When trigonal NbWMo4 (space group P3m1) is calculated with BEEF-vdW, the calculated band gap is 0.00 eV. We ran HSEsol on hexagonal CuZnIn2 (space group P63/mmc) and found that its volume is 19.4 Å³ per atom.